Computed values

When tetragonal Co3Fe5 (P4/mmm) is calculated with r2SCAN + SOC, the MAE/V is -0.077 MJ/m³ and the MAE is -0.0055 meV per magnetic atom.

When tetragonal FeNbPd6 (P4/mmm) is calculated with r2SCAN + SOC, the MAE/V is 0.14 MJ/m³ and the MAE is 0.10 meV per magnetic atom.

We ran r2SCAN + SOC on trigonal F6SrV2 (P-31m) and found that its MAE/V is 0.091 MJ/m³ and its MAE is 0.038 meV per magnetic atom.

We ran r2SCAN + SOC on tetragonal B2Co5Fe2Si (P4/mbm) and found that its MAE/V is -0.32 MJ/m³ and its MAE is -0.028 meV per magnetic atom.